- Si3Ge3N8 (C2): r²SCAN mean distance from the Si site to its 4 nearest neighbours 1.746 Å
- K2Hg3Si2S8 (C2): GGA-PBEsol mean distance from the Si site to its 4 nearest neighbours 2.139 Å